We ran HSE06 on the (100) surface of Cd5Se3Te2 (space group I-4m2) (6.6 Å film) and found that its mean distance to the nearest neighbour is 2.655 Å, its distance between the film's outermost nuclei is 5.004 Å and its shortest distance between two atoms is 2.605 Å. We ran WC on the PtLa2As(010) surface (space group Cmcm) (11.8 Å thin film) and found that its calculated band gap is 0.00 eV. We ran PBEsol on ZnPdSr2 (space group R3m) and found that its density of states within about 0.4 eV of the Fermi level is 0.643 states/eV per atom. We ran HSE06 on La2AsTe (space group Pmmn) and found that its density of states within about 0.4 eV of the Fermi level is 0.319 states/eV per atom, its shear modulus (Hill average) is 35.51 GPa, its Young's modulus (Hill average) is 89.71 GPa, its Poisson's ratio (Hill average) is 0.263, its longitudinal speed of sound in a polycrystal is 4.185 km/s and its transverse speed of sound in a polycrystal is 2.372 km/s. We ran PBEsol on a (100) film of SrPt2ZnGe (about 9 Å thick (on the ordered crystal's own axes), with Ir for the outermost Pt) (remark: doubtful) and found that its density of states within about 0.2 eV of the Fermi level is 0.411 states/eV per atom. When Pb substituting for Bi in Y4GeBiSe2 (space group P2/m) (1 in 4) is calculated with LDA, the density of states within about 0.4 eV of the Fermi level is 0.265 states/eV per atom. When the (100) surface of CaFeNiAs2 (space group I-4m2) (6.0 Å film) is calculated with WC (remark: not the ground state), the work function is 3.63 eV. We ran r²SCAN on the VTaSi(100) surface (space group P4/nmm) (12.3 Å thin film) and found that its density of states within about 0.2 eV of the Fermi level is 0.676 states/eV per atom.